Simulation summary

a free-standing (111) film of 5 cation layers cut from polar orthorhombic (Pca21) Hf0.5Zr0.5O2, polar axis c, Hf and Zr in alternate planes, with 1 × (F⁻ added on the positive face and H⁺ added on the negative face) per 45 Å² cell / r2SCAN+rVV10 (remark: the same calculation in HSE06 missed its lab check; sensitive to the arrangement of H; the k-mesh can miss a band edge) / ionization energy from the bulk VBM at the positive polar surface 7.62 eV / E$_{vac}$ − E$_{VBM}$(bulk) at the negative polar surface 6.43 eV
a free-standing (010) film of 3 cation layers cut from polar orthorhombic (Pca21) HfO2, polar axis c, bare / r2SCAN+rVV10 (remark: the same calculation in HSE06 missed its lab check; it may have no barrier to the lower form; only metastable; the k-mesh can miss a band edge) / ionisation energy I from bulk E$_v$ at the face with higher E$_{vac}$ 8.13 eV / ionisation energy from the bulk band edge (face with the lower vacuum level) 7.91 eV
freestanding (001)-oriented ZrO$_2$ thin film 8 cation layers thick, cut from the ferroelectric orthorhombic Pca2_1 phase, c-axis polarization, 1×2 surface periodicity, positive face gaining and negative face losing 1 O²⁻ per 53 Å² / one-shot HSE06 on r2SCAN+rVV10 orbitals and geometries (remark: this method missed its lab check; the k-mesh can miss a band edge) / ionization energy from the bulk VBM at the positive polar surface 8.47 eV / E$_{vac}$ − E$_{VBM}$(bulk) at the negative polar surface 8.61 eV